Calculated properties

Formula & Symmetry & Method & Result \\
\hline
NiPt$_{7}$Cu & Imm2, orthorhombic & PBEsol & heat of formation -0.04 eV per atom \\
Rh$_{3}$Pt & I4/mmm, tetragonal & r2SCAN & a-axis length 3.833 Å; cell parameter along the c axis 7.678 Å; theoretical density 14.83 g/cm3; mean distance to the closest neighbouring atom 2.710 Å; smallest interatomic separation 2.710 Å \\